Relaxed structures from a DFT study of these cases:
- dimethylbis(methylcyclopentadienyl)hafnium adsorbed on a full inhibitor layer of bis(dimethylamino)dimethylsilane (bound by SiMe2(NMe2)2 → SiC4H12N* + C2H6N*; 1.3 per nm²) on bare W(110)
- the reaction Hf(MeCp)2Me2 → C14H19Hf* + H* (by C-H scission; Hf(MeCp)2Me2 = dimethylbis(methylcyclopentadienyl)hafnium) at a full inhibitor layer of bis(dimethylamino)dimethylsilane (bound by SiMe2(NMe2)2 → SiC4H12N* + C2H6N*; 1.3 per nm²) on bare W(110)
- the reaction [C2H6N]* + Hf(MeCp)2Me2 → Me* + [C2H6N]Hf(MeCp)2Me (Hf(MeCp)2Me2 = dimethylbis(methylcyclopentadienyl)hafnium) at a full inhibitor layer of bis(dimethylamino)dimethylsilane (bound by SiMe2(NMe2)2 → SiC4H12N* + C2H6N*; 1.3 per nm²) on bare W(110)
- the reaction Hf(MeCp)2Me2 → Hf(MeCp)Me2* + MeCp* (Hf(MeCp)2Me2 = dimethylbis(methylcyclopentadienyl)hafnium) at a full inhibitor layer of bis(dimethylamino)dimethylsilane (bound by SiMe2(NMe2)2 → SiC4H12N* + C2H6N*; 1.3 per nm²) on bare W(110)
- dimethylbis(methylcyclopentadienyl)hafnium adsorbed on a full inhibitor layer of bis(dimethylamino)dimethylsilane (bound by SiMe2(NMe2)2 → SiC4H12N* + C2H6N*; 1.3 per nm²), less one molecule per cell, on bare W(110)
- the reaction Hf(MeCp)2Me2 → C14H19Hf* + H* (by C-H scission; Hf(MeCp)2Me2 = dimethylbis(methylcyclopentadienyl)hafnium) at a full inhibitor layer of bis(dimethylamino)dimethylsilane (bound by SiMe2(NMe2)2 → SiC4H12N* + C2H6N*; 1.3 per nm²), less one molecule per cell, on bare W(110)

They can include metastable forms and reference structures, such as a clean host or a free molecule. Learned potentials proposed many of the starting structures, and made any amorphous part.

A slab (C26H56HfN4Si2W84), relaxed in r2SCAN+rVV10 with the first 42 atoms held:
173
Lattice="12.9382 0 0 -5.9863 11.47 0 0 0 30" pbc="T T F"
W 3.862 0.273 6
W 11.586 0.819 6
W 6.373 1.365 6
W 1.159 1.912 6
W 8.883 2.458 6
W 3.669 3.004 6
W -1.545 3.55 6
W 6.179 4.096 6
W 0.965 4.643 6
W 8.69 5.189 6
W 3.476 5.735 6
W -1.738 6.281 6
W 5.986 6.827 6
W 0.772 7.374 6
W 8.497 7.92 6
W 3.283 8.466 6
W -1.931 9.012 6
W 5.793 9.558 6
W 0.579 10.104 6
W -4.635 10.651 6
W 3.09 11.197 6
W 0 0 8.235
W 7.724 0.546 8.235
W 2.51 1.092 8.235
W 10.235 1.639 8.235
W 5.021 2.185 8.235
W -0.193 2.731 8.235
W 7.531 3.277 8.235
W 2.317 3.823 8.235
W 10.042 4.37 8.235
W 4.828 4.916 8.235
W -0.386 5.462 8.235
W 7.338 6.008 8.235
W 2.124 6.554 8.235
W -3.09 7.101 8.235
W 4.635 7.647 8.235
W -0.579 8.193 8.235
W 7.145 8.739 8.235
W 1.931 9.285 8.235
W -3.283 9.832 8.235
W 4.441 10.378 8.235
W -0.772 10.924 8.235
W 3.87 0.273 10.45
W -1.543 3.55 10.449
W 11.574 0.796 10.472
W 6.38 1.38 10.497
W 1.151 1.93 10.465
W 8.874 2.443 10.478
W 3.668 2.994 10.48
W 6.184 4.1 10.491
W 0.971 4.643 10.474
W 8.689 5.197 10.484
W 3.47 5.718 10.478
W -1.729 6.298 10.472
W 5.989 6.836 10.462
W 0.787 7.382 10.458
W 8.484 7.908 10.477
W 3.299 8.479 10.47
W -1.932 9.005 10.47
W 5.79 9.556 10.47
W 0.572 10.109 10.471
W -4.64 10.649 10.463
W 3.074 11.191 10.487
W 2.501 1.093 12.634
W 10.24 1.634 12.591
W -0.2 2.695 12.6
W 10.098 4.374 12.577
W 4.792 4.922 12.589
W -0.358 5.455 12.582
W 2.108 6.583 12.609
W 4.645 7.634 12.598
W 7.165 8.711 12.625
W 1.895 9.281 12.648
W -3.308 9.862 12.594
W -0.794 10.932 12.586
W 6.953 11.457 12.614
W 7.725 0.577 12.74
W 5.005 2.203 12.7
W 7.497 3.313 12.704
W 7.424 6.015 12.715
W -3.042 7.089 12.722
W -0.603 8.225 12.716
W 2.292 3.837 12.802
W 4.465 10.375 12.779
N 7.618 4.667 14.469
N -1.81 7.683 14.475
H 9.772 4.468 14.711
H 7.673 1.414 14.765
H -1.025 5.738 14.783
H -2.844 9.528 14.846
Si 3.035 2.027 14.907
Si 2.513 10.34 14.875
H 5.629 2.412 14.98
H 5.571 4.698 14.953
N 4.358 10.333 15.043
H 0.297 2.676 15.114
N 2.183 3.666 15.09
H 4.351 8.215 15.202
H 10.678 0.936 15.338
C 8.838 4.66 15.277
C -1.214 6.665 15.347
C 6.535 4.858 15.442
C -2.258 8.758 15.371
C 7.907 0.58 15.475
H 0.26 4.411 15.502
H 3.82 4.928 15.534
H 5.934 8.988 15.451
C 4.775 2.166 15.636
C 0.824 3.489 15.632
C 4.862 9.081 15.642
H 6.09 11.368 15.625
H 8.989 5.625 15.78
H 2.236 5.659 15.755
H 6.55 5.877 15.848
H -0.276 7.016 15.791
H -1.408 9.277 15.837
C 5.004 11.446 15.753
C 2.811 4.733 15.88
H 6.988 0.42 16.041
H 8.792 3.862 16.033
H 1.204 0.704 16.054
H 8.66 1.016 16.135
H 4.987 1.184 16.064
C 2.25 0.936 16.247
H -1.901 6.38 16.158
H 2.158 8.2 16.176
H -2.9 8.352 16.164
H 2.81 -0.001 16.261
H 6.616 4.144 16.273
H 0.811 9.328 16.344
C 1.9 9.251 16.309
H 4.791 2.904 16.443
H 0.861 3.237 16.7
H 4.693 9.072 16.726
H 8.102 7.307 16.812
H 4.774 11.407 16.827
H 2.829 4.468 16.947
H -4.603 9.973 16.931
H 2.348 1.393 17.24
H 2.3 9.602 17.269
C 7.594 7.957 17.508
C 7.703 9.362 17.555
H -1.016 7.887 17.916
H -3.087 5.954 18.135
H -2.277 10.013 18.26
C 6.658 7.56 18.499
C 6.848 9.827 18.578
H 6.336 6.549 18.701
H 6.736 10.857 18.888
H -0.04 6.884 18.985
C -0.815 7.656 18.962
C -3.05 6.34 19.143
H -3.391 11.06 19.123
C 6.181 8.72 19.157
C -2.833 10.12 19.198
H -0.408 8.553 19.429
C -2.041 7.183 19.67
Hf -4.258 8.457 19.679
H 4.123 8.846 19.699
H -2.093 10.233 19.998
H 8.102 5.398 20.094
C 8.964 6.041 20.18
C 5.101 8.772 20.185
H 5.091 7.876 20.806
H 5.213 9.637 20.839
C -2.371 7.428 21.024
C 9.39 6.714 21.344
H 7.498 10.33 21.424
C 7.954 9.35 21.604
H -1.822 8.075 21.691
H 7.219 8.753 22.154
H 8.891 6.714 22.3
H -4.134 9.5 22.279

A slab (C26H56HfN4Si2W84), relaxed in r2SCAN+rVV10 with the first 42 atoms held:
173
Lattice="12.9382 0 0 -5.9863 11.47 0 0 0 30" pbc="T T F"
W 3.862 0.273 6
W 11.586 0.819 6
W 6.373 1.365 6
W 1.159 1.912 6
W 8.883 2.458 6
W 3.669 3.004 6
W -1.545 3.55 6
W 6.179 4.096 6
W 0.965 4.643 6
W 8.69 5.189 6
W 3.476 5.735 6
W -1.738 6.281 6
W 5.986 6.827 6
W 0.772 7.374 6
W 8.497 7.92 6
W 3.283 8.466 6
W -1.931 9.012 6
W 5.793 9.558 6
W 0.579 10.104 6
W -4.635 10.651 6
W 3.09 11.197 6
W 0 0 8.235
W 7.724 0.546 8.235
W 2.51 1.092 8.235
W 10.235 1.639 8.235
W 5.021 2.185 8.235
W -0.193 2.731 8.235
W 7.531 3.277 8.235
W 2.317 3.823 8.235
W 10.042 4.37 8.235
W 4.828 4.916 8.235
W -0.386 5.462 8.235
W 7.338 6.008 8.235
W 2.124 6.554 8.235
W -3.09 7.101 8.235
W 4.635 7.647 8.235
W -0.579 8.193 8.235
W 7.145 8.739 8.235
W 1.931 9.285 8.235
W -3.283 9.832 8.235
W 4.441 10.378 8.235
W -0.772 10.924 8.235
W 3.87 0.272 10.449
W -1.543 3.55 10.449
W 11.574 0.796 10.473
W 6.379 1.379 10.496
W 1.151 1.931 10.464
W 8.874 2.442 10.479
W 3.668 2.993 10.48
W 6.183 4.099 10.491
W 0.972 4.644 10.475
W 8.688 5.198 10.485
W 3.47 5.718 10.479
W -1.729 6.297 10.473
W 5.989 6.835 10.463
W 0.787 7.382 10.46
W 8.484 7.909 10.477
W 3.299 8.479 10.469
W -1.932 9.004 10.471
W 5.79 9.556 10.471
W 0.572 10.108 10.472
W -4.64 10.649 10.464
W 3.075 11.191 10.488
W 2.501 1.094 12.635
W 10.238 1.633 12.592
W -0.199 2.696 12.6
W 10.098 4.377 12.577
W 4.791 4.92 12.588
W -0.359 5.455 12.582
W 2.108 6.583 12.61
W 4.645 7.634 12.598
W 7.164 8.71 12.626
W 1.899 9.279 12.65
W -3.311 9.861 12.594
W -0.796 10.932 12.584
W 6.952 11.459 12.614
W 7.725 0.577 12.741
W 5.005 2.202 12.699
W 7.496 3.309 12.703
W 7.423 6.013 12.713
W -3.044 7.092 12.726
W -0.603 8.224 12.72
W 2.292 3.836 12.803
W 4.465 10.376 12.782
N 7.619 4.659 14.465
N -1.818 7.694 14.479
H 9.768 4.406 14.707
H 7.673 1.415 14.77
H -1.024 5.755 14.817
H -2.823 9.561 14.833
Si 3.03 2.025 14.914
Si 2.519 10.34 14.878
H 5.627 2.406 14.976
H 5.575 4.689 14.955
N 4.365 10.356 15.044
H 0.294 2.68 15.111
N 2.182 3.666 15.088
H 4.393 8.24 15.227
H 10.647 0.967 15.334
C 8.845 4.669 15.263
C 6.54 4.843 15.443
C -1.235 6.682 15.37
C -2.267 8.774 15.367
H 5.962 9.041 15.445
C 7.891 0.573 15.476
H 0.26 4.417 15.493
H 3.818 4.929 15.527
C 4.774 2.162 15.635
C 0.821 3.494 15.628
H 6.077 11.424 15.63
H 9.024 5.657 15.705
C 4.893 9.118 15.652
C 10.976 0.012 15.752
H 2.234 5.659 15.753
H -0.307 7.046 15.83
C 2.81 4.734 15.877
H 6.557 5.857 15.859
H -1.416 9.273 15.853
H 6.961 0.404 16.019
H 1.204 0.718 16.09
H 4.986 1.181 16.062
H 8.785 3.916 16.063
H -2.932 8.379 16.144
H 8.627 1.007 16.159
H -1.935 6.402 16.169
H 2.202 8.202 16.185
H 2.812 0.016 16.301
C 2.252 0.953 16.273
H 6.623 4.118 16.264
C 1.926 9.248 16.314
H 4.795 2.901 16.441
H 0.836 9.308 16.35
H 0.855 3.246 16.697
H 7.97 7.399 16.68
H 4.738 9.12 16.739
H 4.749 11.442 16.824
H 2.832 4.47 16.944
H -4.612 10.029 16.961
H 2.352 1.428 17.257
H 2.321 9.61 17.271
C 7.555 8.008 17.47
C 7.732 9.403 17.606
H 9.431 5.697 17.885
H -2.058 9.692 18.137
H 12.416 0.425 18.452
H -1.325 7.162 18.474
C 6.694 7.575 18.509
H 6.356 6.563 18.675
C 6.987 9.846 18.725
C 9.715 6.057 18.861
H -3.076 10.853 18.974
C -2.61 9.867 19.068
C -2.073 6.816 19.174
C 6.878 11.253 19.215
C 6.351 8.709 19.281
H 0.903 0.209 19.454
Hf -4.107 8.271 19.572
H -1.864 9.932 19.867
C 8.994 5.85 20.063
H 6.259 11.309 20.11
H 8.072 5.299 20.166
H 5.727 8.714 20.162
C -2.065 7.073 20.566
H -0.338 8.338 20.657
C -3.226 6.474 21.109
C -0.997 7.787 21.327
H -5.047 10.077 21.536
C -4.63 9.068 21.604
H -0.385 7.074 21.885
H -1.414 8.492 22.049
H 9.421 6.502 22.148
H 7.574 8.456 22.141
H -3.741 9.124 22.243

A slab (C26H56HfN4Si2W84), relaxed in r2SCAN+rVV10 with the first 42 atoms held:
173
Lattice="12.9382 0 0 -5.9863 11.47 0 0 0 30" pbc="T T F"
W 3.862 0.273 6
W 11.586 0.819 6
W 6.373 1.365 6
W 1.159 1.912 6
W 8.883 2.458 6
W 3.669 3.004 6
W -1.545 3.55 6
W 6.179 4.096 6
W 0.965 4.643 6
W 8.69 5.189 6
W 3.476 5.735 6
W -1.738 6.281 6
W 5.986 6.827 6
W 0.772 7.374 6
W 8.497 7.92 6
W 3.283 8.466 6
W -1.931 9.012 6
W 5.793 9.558 6
W 0.579 10.104 6
W -4.635 10.651 6
W 3.09 11.197 6
W 0 0 8.235
W 7.724 0.546 8.235
W 2.51 1.092 8.235
W 10.235 1.639 8.235
W 5.021 2.185 8.235
W -0.193 2.731 8.235
W 7.531 3.277 8.235
W 2.317 3.823 8.235
W 10.042 4.37 8.235
W 4.828 4.916 8.235
W -0.386 5.462 8.235
W 7.338 6.008 8.235
W 2.124 6.554 8.235
W -3.09 7.101 8.235
W 4.635 7.647 8.235
W -0.579 8.193 8.235
W 7.145 8.739 8.235
W 1.931 9.285 8.235
W -3.283 9.832 8.235
W 4.441 10.378 8.235
W -0.772 10.924 8.235
W 3.88 0.262 10.445
W 1.156 1.936 10.45
W -1.937 9.005 10.442
W -4.638 10.658 10.448
W 11.573 0.813 10.464
W 6.38 1.361 10.472
W 8.897 2.477 10.491
W 3.673 2.999 10.496
W -1.548 3.553 10.469
W 6.173 4.099 10.489
W 0.966 4.641 10.47
W 8.687 5.193 10.47
W 3.462 5.711 10.482
W -1.748 6.27 10.498
W 5.969 6.822 10.459
W 0.78 7.387 10.486
W 8.493 7.908 10.466
W 3.288 8.486 10.493
W 5.788 9.557 10.456
W 0.585 10.088 10.492
W 3.077 11.179 10.512
W 0.035 0.005 12.563
W 2.513 1.051 12.617
W 10.254 1.667 12.597
W -0.174 2.734 12.58
W 7.535 3.246 12.584
W -0.377 5.441 12.619
W 2.151 6.514 12.586
W -3.105 7.148 12.619
W 4.611 7.684 12.583
W 7.13 8.762 12.584
W -3.285 9.823 12.592
W -0.785 10.928 12.568
W 7.718 0.54 12.7
W 5.024 2.158 12.686
W 4.866 4.88 12.709
W 7.254 6.069 12.675
W -0.552 8.149 12.681
W 2.362 3.79 12.81
W 4.454 10.396 12.789
W 10.059 4.4 12.881
W 1.93 9.316 12.87
H 8.904 5.807 13.636
N 6.11 5.46 14.455
N 0.502 8.533 14.516
H 7.159 3.608 14.736
H 1.188 6.529 14.698
H 7.68 1.318 14.887
H 10.292 1.556 14.882
Si 3.039 1.771 14.936
H 4.836 7.114 14.88
H -0.51 10.354 14.931
H 5.626 2.115 14.986
Si 2.891 10.458 15.048
N 4.696 10.928 14.973
H 0.385 2.733 15.137
N 2.366 3.478 15.088
C 10.416 4.662 15.091
H 8.327 6.924 15.144
H 11.988 1.094 15.178
H -1.073 6.335 15.151
C 6.808 4.496 15.298
C 1.107 7.452 15.308
H -3.161 7.87 15.318
C 10.949 0.83 15.393
C 5.616 6.505 15.367
C -0.243 9.414 15.433
H 6.667 10.294 15.353
H 0.567 4.446 15.508
H 4.18 4.419 15.5
H 5.449 9.033 15.521
C 7.969 0.551 15.635
C 4.793 1.811 15.641
C 1.015 3.471 15.647
C -1.509 5.489 15.67
H 6.418 7.159 15.713
H 2.095 7.716 15.673
C 5.653 10.08 15.709
H 7.687 4.949 15.757
H 2.761 5.423 15.802
H -1.172 8.928 15.751
H 5.006 0.781 15.933
C 3.165 4.412 15.884
C 8.916 7.47 15.886
H 7.048 0.244 16.127
H 9.265 3.056 16.125
H 6.167 4.107 16.097
H 1.114 0.676 16.188
C 10.059 3.788 16.163
H 0.479 7.176 16.164
H 8.328 8.342 16.194
H -3.389 11.204 16.224
C 2.196 0.748 16.302
H 5.146 6.055 16.252
H 0.333 9.678 16.325
H 8.574 1.086 16.373
H 10.762 0.958 16.469
H 4.856 2.434 16.537
H 1.029 3.226 16.718
C 2.973 9.567 16.747
H 3.576 8.657 16.761
H 5.603 10.281 16.787
H 3.172 4.118 16.944
C -1.142 5.014 16.961
H 2 9.326 17.171
H 2.425 1.135 17.302
C -2.006 3.938 17.275
Hf 9.722 6.089 17.445
H 3.446 10.285 17.427
H -0.32 5.364 17.569
H -2.884 9.267 17.616
H 7.712 4.004 17.774
H -0.672 7.824 18.057
H 7.305 8.675 18.198
C 7.979 4.919 18.305
H 7.091 5.57 18.292
C -2.792 8.442 18.306
H 11.667 2.245 18.363
C 10.958 3.071 18.494
C -1.631 7.675 18.53
H 9.975 2.637 18.687
C -3.837 7.93 19.115
C 7.702 8.446 19.19
H -1.672 3.618 19.387
H 8.128 4.638 19.352
C -1.947 6.68 19.493
H 7.04 7.718 19.66
H 7.656 9.367 19.778
H -1.267 5.944 19.895
C -3.298 6.854 19.858
H 9.093 6.254 20.569

A slab (C26H56HfN4Si2W84), relaxed in r2SCAN+rVV10 with the first 42 atoms held:
173
Lattice="12.9382 0 0 -5.9863 11.47 0 0 0 30" pbc="T T F"
W 3.862 0.273 6
W 11.586 0.819 6
W 6.373 1.365 6
W 1.159 1.912 6
W 8.883 2.458 6
W 3.669 3.004 6
W -1.545 3.55 6
W 6.179 4.096 6
W 0.965 4.643 6
W 8.69 5.189 6
W 3.476 5.735 6
W -1.738 6.281 6
W 5.986 6.827 6
W 0.772 7.374 6
W 8.497 7.92 6
W 3.283 8.466 6
W -1.931 9.012 6
W 5.793 9.558 6
W 0.579 10.104 6
W -4.635 10.651 6
W 3.09 11.197 6
W 0 0 8.235
W 7.724 0.546 8.235
W 2.51 1.092 8.235
W 10.235 1.639 8.235
W 5.021 2.185 8.235
W -0.193 2.731 8.235
W 7.531 3.277 8.235
W 2.317 3.823 8.235
W 10.042 4.37 8.235
W 4.828 4.916 8.235
W -0.386 5.462 8.235
W 7.338 6.008 8.235
W 2.124 6.554 8.235
W -3.09 7.101 8.235
W 4.635 7.647 8.235
W -0.579 8.193 8.235
W 7.145 8.739 8.235
W 1.931 9.285 8.235
W -3.283 9.832 8.235
W 4.441 10.378 8.235
W -0.772 10.924 8.235
W 3.878 0.258 10.443
W 11.58 0.815 10.459
W 6.375 1.361 10.467
W 1.157 1.937 10.453
W 8.886 2.468 10.476
W 3.671 2.995 10.494
W -1.549 3.561 10.467
W 6.173 4.097 10.476
W 0.968 4.644 10.473
W 8.708 5.207 10.492
W 3.462 5.712 10.48
W -1.742 6.286 10.496
W 5.981 6.817 10.475
W 0.778 7.392 10.477
W 8.484 7.918 10.472
W 3.294 8.489 10.481
W -1.951 8.989 10.466
W 5.792 9.56 10.458
W 0.59 10.098 10.487
W -4.635 10.655 10.453
W 3.083 11.184 10.501
W 0.05 0.001 12.563
W 2.522 1.052 12.631
W 10.253 1.674 12.584
W -0.178 2.735 12.585
W 7.529 3.28 12.57
W -0.385 5.463 12.604
W 2.135 6.526 12.578
W 4.612 7.691 12.57
W 7.16 8.774 12.611
W -3.261 9.812 12.603
W -0.785 10.939 12.565
W 7.715 0.562 12.715
W 5.022 2.181 12.667
W 10.025 4.38 12.715
W 4.833 4.871 12.708
W 7.246 6.029 12.695
W -0.527 8.166 12.678
W 2.345 3.81 12.809
W -3.079 7.056 12.805
W 1.941 9.355 12.831
W 4.467 10.414 12.768
H 8.101 7.379 13.694
N 5.903 5.553 14.468
N 0.565 8.64 14.498
H 7.484 1.403 14.71
C -2.641 5.945 14.731
H 4.656 7.309 14.693
H 1.195 6.633 14.755
H -0.334 10.529 14.846
H 10.328 1.657 14.882
N 4.671 11.003 14.945
Si 2.924 1.772 14.982
H 0.258 2.652 14.987
H 6.946 3.782 14.981
Si 2.862 10.584 14.978
H 5.462 2.217 15.147
N 2.199 3.474 15.083
H 11.994 1.123 15.215
H -0.907 7.221 15.211
H 8.927 4.248 15.297
H 0.33 4.391 15.336
C 5.346 6.651 15.261
C 1.265 7.604 15.284
C 10.943 0.89 15.391
H 2.313 7.848 15.438
C -0.187 9.566 15.363
H 6.623 10.328 15.352
C 7.927 0.713 15.472
C 0.808 3.435 15.53
C 6.518 4.671 15.46
C 9.822 4.813 15.502
C -1.479 6.358 15.477
H 7.91 7.639 15.509
H 5.378 9.098 15.512
H 3.95 4.464 15.619
H -1.176 9.166 15.607
H 6.126 7.27 15.704
H -3.928 8.971 15.715
C 5.601 10.14 15.697
C 4.641 1.847 15.775
C 2.919 4.412 15.947
H 2.481 5.409 15.873
H 4.885 0.813 16.029
H 7.304 5.213 15.986
H 7.078 0.417 16.091
H 8.568 1.366 16.068
H 4.722 6.263 16.076
H 0.954 0.689 16.191
H 5.797 4.327 16.213
C 2.029 0.782 16.341
H 0.807 7.435 16.265
C 8.468 8.19 16.265
H 0.332 9.802 16.295
H -3.549 11.238 16.318
H 10.727 0.982 16.463
H 0.738 3.197 16.602
C -2.245 4.522 16.593
C -1.228 5.494 16.569
H 4.656 2.43 16.702
C 2.899 9.774 16.723
H 3.527 8.885 16.794
H 5.547 10.344 16.775
H 7.763 8.681 16.942
H 2.879 4.087 16.997
H 1.928 9.52 17.138
H 2.214 1.205 17.337
H -0.394 5.549 17.255
Hf -3.131 6.785 17.327
H 11.391 2.678 17.425
H 3.336 10.536 17.38
H 9.636 2.896 17.521
C 10.595 3.41 17.587
H -2.216 9.862 17.618
H 7.886 4.657 17.79
H -0.294 8.01 17.892
C -2.25 8.996 18.263
C 8.291 5.483 18.377
C -1.245 8.017 18.401
H 10.702 3.775 18.61
H -4.699 10.209 18.552
H 7.445 6.118 18.674
C -3.332 8.656 19.11
H 8.681 5.044 19.3
C -1.705 7.047 19.325
C -4.565 9.466 19.339
H 7.478 8.842 19.379
H -1.167 6.169 19.652
C -2.989 7.45 19.762
H -4.496 9.999 20.291
H -3.61 6.928 20.472

A slab (C12H36N4Si2W84), relaxed in r2SCAN+rVV10 with the first 42 atoms held:
138
Lattice="12.9382 0 0 -5.9863 11.47 0 0 0 25" pbc="T T F"
W 3.862 0.273 6
W 11.586 0.819 6
W 6.373 1.365 6
W 1.159 1.912 6
W 8.883 2.458 6
W 3.669 3.004 6
W -1.545 3.55 6
W 6.179 4.096 6
W 0.965 4.643 6
W 8.69 5.189 6
W 3.476 5.735 6
W -1.738 6.281 6
W 5.986 6.827 6
W 0.772 7.374 6
W 8.497 7.92 6
W 3.283 8.466 6
W -1.931 9.012 6
W 5.793 9.558 6
W 0.579 10.104 6
W -4.635 10.651 6
W 3.09 11.197 6
W 0 0 8.235
W 7.724 0.546 8.235
W 2.51 1.092 8.235
W 10.235 1.639 8.235
W 5.021 2.185 8.235
W -0.193 2.731 8.235
W 7.531 3.277 8.235
W 2.317 3.823 8.235
W 10.042 4.37 8.235
W 4.828 4.916 8.235
W -0.386 5.462 8.235
W 7.338 6.008 8.235
W 2.124 6.554 8.235
W -3.09 7.101 8.235
W 4.635 7.647 8.235
W -0.579 8.193 8.235
W 7.145 8.739 8.235
W 1.931 9.285 8.235
W -3.283 9.832 8.235
W 4.441 10.378 8.235
W -0.772 10.924 8.235
W 3.868 0.266 10.45
W 11.572 0.809 10.464
W 6.371 1.36 10.474
W 1.161 1.935 10.457
W 8.881 2.452 10.471
W 3.676 3.002 10.502
W -1.543 3.557 10.455
W 6.177 4.103 10.493
W 0.978 4.641 10.461
W 8.7 5.197 10.466
W 3.469 5.712 10.491
W -1.732 6.288 10.465
W 5.98 6.821 10.478
W 0.784 7.387 10.48
W 8.489 7.91 10.469
W 3.292 8.485 10.495
W -1.944 9.004 10.453
W 5.785 9.557 10.456
W 0.581 10.092 10.495
W -4.639 10.657 10.46
W 3.073 11.173 10.514
W 0.024 0.005 12.573
W 2.499 1.08 12.648
W 10.246 1.671 12.591
W -0.179 2.733 12.579
W 7.547 3.26 12.579
W 10.044 4.408 12.611
W -0.377 5.457 12.599
W 2.146 6.525 12.589
W -3.105 7.097 12.644
W 4.608 7.69 12.596
W 7.126 8.748 12.604
W -3.301 9.813 12.604
W -0.806 10.941 12.57
W 7.703 0.547 12.715
W 5.024 2.183 12.676
W 4.893 4.892 12.736
W 7.329 6.061 12.714
W -0.58 8.154 12.679
W 2.343 3.823 12.825
W 4.443 10.409 12.791
W 1.904 9.299 12.864
N 6.225 5.465 14.491
N 0.284 8.654 14.542
H 7.506 1.35 14.749
H 7.271 3.609 14.795
H -0.517 10.623 14.781
H 10.259 1.603 14.894
H 5.032 7.165 14.927
Si 2.93 1.933 14.975
H 1.136 6.768 14.963
Si 2.805 10.51 14.998
N 4.614 10.96 14.987
H 5.497 2.257 15.094
N 2.274 3.668 15.112
H 11.942 1.096 15.187
H 0.275 2.972 15.209
C 6.937 4.505 15.347
C -0.466 9.653 15.311
C 10.898 0.858 15.406
C 5.808 6.546 15.397
C 0.494 7.511 15.445
H 6.548 10.231 15.407
C 7.888 0.635 15.518
H 4.133 4.559 15.491
H 0.473 4.694 15.535
H -1.488 9.309 15.507
H 5.256 9.046 15.598
C 4.662 1.947 15.739
C 0.921 3.711 15.692
H 2.755 5.629 15.737
H -0.462 7.02 15.675
H 6.652 7.19 15.674
H 7.831 4.967 15.781
C 5.519 10.084 15.756
C 3.114 4.605 15.868
H 4.863 0.915 16.035
H 7.003 0.343 16.082
H 0.939 0.874 16.151
H 8.511 1.258 16.163
H 6.294 4.136 16.156
C 2.014 0.937 16.309
H 5.369 6.134 16.317
H 0.017 9.876 16.271
H -3.58 11.387 16.272
H 0.96 7.82 16.384
H 10.717 0.988 16.484
H 4.713 2.568 16.639
H 3.17 8.547 16.581
C 2.767 9.558 16.646
H 0.954 3.492 16.768
H 5.468 10.315 16.827
H 3.104 4.359 16.94
H 1.761 9.497 17.053
H 2.204 1.342 17.311
H 3.363 10.12 17.372

A slab (C12H36N4Si2W84), relaxed in r2SCAN+rVV10 with the first 42 atoms held:
138
Lattice="12.9382 0 0 -5.9863 11.47 0 0 0 25" pbc="T T F"
W 3.862 0.273 6
W 11.586 0.819 6
W 6.373 1.365 6
W 1.159 1.912 6
W 8.883 2.458 6
W 3.669 3.004 6
W -1.545 3.55 6
W 6.179 4.096 6
W 0.965 4.643 6
W 8.69 5.189 6
W 3.476 5.735 6
W -1.738 6.281 6
W 5.986 6.827 6
W 0.772 7.374 6
W 8.497 7.92 6
W 3.283 8.466 6
W -1.931 9.012 6
W 5.793 9.558 6
W 0.579 10.104 6
W -4.635 10.651 6
W 3.09 11.197 6
W 0 0 8.235
W 7.724 0.546 8.235
W 2.51 1.092 8.235
W 10.235 1.639 8.235
W 5.021 2.185 8.235
W -0.193 2.731 8.235
W 7.531 3.277 8.235
W 2.317 3.823 8.235
W 10.042 4.37 8.235
W 4.828 4.916 8.235
W -0.386 5.462 8.235
W 7.338 6.008 8.235
W 2.124 6.554 8.235
W -3.09 7.101 8.235
W 4.635 7.647 8.235
W -0.579 8.193 8.235
W 7.145 8.739 8.235
W 1.931 9.285 8.235
W -3.283 9.832 8.235
W 4.441 10.378 8.235
W -0.772 10.924 8.235
W -1.557 3.559 10.435
W 3.864 0.271 10.459
W 11.58 0.806 10.479
W 6.384 1.373 10.485
W 1.169 1.922 10.483
W 8.875 2.45 10.47
W 3.659 2.994 10.478
W 6.177 4.105 10.458
W 0.963 4.638 10.475
W 8.69 5.209 10.489
W 3.465 5.727 10.479
W -1.73 6.283 10.463
W 5.987 6.826 10.467
W 0.779 7.386 10.474
W 8.493 7.915 10.463
W 3.297 8.482 10.491
W -1.939 8.986 10.481
W 5.788 9.551 10.481
W 0.58 10.124 10.47
W -4.629 10.656 10.459
W 3.079 11.185 10.484
W 0.008 0.001 12.615
W 10.281 1.642 12.576
W 4.998 2.176 12.592
W 10.088 4.356 12.594
W 4.842 4.89 12.587
W -0.378 5.464 12.601
W 7.343 5.99 12.617
W 2.1 6.581 12.615
W -0.557 8.2 12.615
W 7.154 8.747 12.588
W -3.279 9.816 12.586
W -0.745 10.916 12.604
W 2.528 1.083 12.692
W -0.187 2.729 12.655
W 7.542 3.286 12.692
W 4.668 7.622 12.686
W 1.926 9.316 12.685
W 7.723 0.591 12.752
W 2.306 3.859 12.793
W 4.462 10.387 12.79
W -3.089 7.084 12.896
N 7.56 2.065 14.504
H 5.488 1.559 14.729
H 5.124 6.813 14.75
H 2.99 0.407 14.76
Si 1.162 2.389 14.822
Si 3.419 8.896 14.796
N -3.001 7.213 14.886
H 9.549 2.657 15.008
H -3.891 9.118 15.034
N 2.207 3.923 15.056
N 4.595 10.303 15.06
H -2.172 5.31 15.243
H 6.386 9.18 15.184
C 6.355 1.907 15.325
H 0.423 5.037 15.263
H 1.899 6 15.324
H 8.977 0.126 15.421
C 2.278 0.951 15.426
H 4.006 2.926 15.417
C 4.453 7.407 15.41
H 6.566 10.927 15.408
C 8.554 2.611 15.457
H 10.581 0.859 15.579
H 4.106 4.669 15.598
C 1.452 5.045 15.627
C 5.922 10.065 15.627
H 8.268 3.632 15.739
C -3.378 8.379 15.662
H 1.622 0.174 15.823
H 6.105 2.846 15.832
C 3.472 3.795 15.779
C -2.434 6.221 15.785
H 3.747 6.696 15.834
C 4.005 11.431 15.777
H 6.499 1.121 16.082
H -2.49 8.859 16.097
H 1.504 9.894 16.108
H 2.906 1.322 16.243
H -0.823 3.225 16.164
H 5.106 7.77 16.209
H 1.525 8.138 16.198
C 2.158 9.028 16.212
C -0.027 2.493 16.307
H -1.523 6.61 16.268
H 8.593 2.008 16.373
H -0.491 1.518 16.461
H -4.058 8.102 16.482
H 9.785 5.968 16.577
H 1.442 4.99 16.725
H 5.868 9.938 16.718
H 3.299 3.701 16.861
H 3.99 11.244 16.861
H 0.533 2.745 17.216
H 2.678 9.073 17.177
